Computed values

According to PBEsol, tetragonal HfN2OTi (space group No. 107) has a static dielectric constant of 25.

According to r2SCAN+D3(BJ)-ATM, monoclinic KLiO2Tl2 (space group No. 8) has a static dielectric constant of 10.

At the PBEsol level, triclinic AlGaSeTe3Zn (space group No. 1) shows a static dielectric constant of 12.

According to r2SCAN+D3(BJ), monoclinic yttrium niobate (space group No. 13) has a static dielectric constant of 16.